Calculated properties

rutile phase of TiO2, (101) film strained 50% of the way to the lattice of SnO2, space group P1, the ideal rutile cell's axes, single domain at 0 K and fixed strain
functional: r²SCAN+rVV10 with PBEsol's Born charges and ε∞
remark: this method missed its lab check; its symmetry isn't settled; undoped rutile TiO2 comes out much too soft
relative permittivity normal to the film between −1 and +1 MV/cm: 341
polarisation response to a 1 MV/cm field normal to the film, in the less polarisable sense: 29.99 μC/cm²
dielectric energy storage density under 1 MV/cm perpendicular to the film for the stiffer field sign: 15.51 J/cm³

the gas-phase dissociation CoF2(OH) → CoF2 + OH
functional: PBE0-D3(BJ)//ωB97X-D3(BJ)
remark: not checked against measurements
D_0: 2.12 eV

amorphous InGaZnO4, O atom (bonded to 1 In, 1 Ga and 1 Zn; 3.55 Å from the defect) at interstitial H (charge -1; as a hydroxyl; nearest metals Zn at 2.2 Å, Ga at 2.4 Å, Ga at 2.6 Å, In at 2.7 Å and Ga at 3.1 Å)
functional: r2SCAN
remark: not checked against measurements; a learned potential made the glass; the structure isn't a minimum in HSE06; metals trap two of the electrons, and in HSE06 such forms are almost never as stable as charge +1; includes a lasting rearrangement of the glass; without the cell's charged background, about 0.2 eV higher per unit of positive charge; with the core hole its sign may differ
initial-state O 1s core-level shift (CLS) from the mean O binding energy in the defect-free film: -0.13 eV
initial-state chemical shift of the O 1s XPS binding energy from the same atom's defect-free value: 0.05 eV

L12 ScAl3, Cr-for-Al substitution
functional: PBEsol
remark: it may have changed its form; not checked against measurements
strain-induced change in formation energy for the most favourable defect orientation, (001) biaxial strain of -2%: -33 meV